Calculated properties

Formula	Functional	Remark	Through-sheet diffusion barrier from the deepest site [eV]
Nb adatom on a free-standing InSe monolayer containing a single top-layer Se vacancy	RPBE on r2SCAN+rVV10 geometries	not checked against measurements; the highest hop lies on one face, not in the crossing; assumes that the spin changes freely	1.13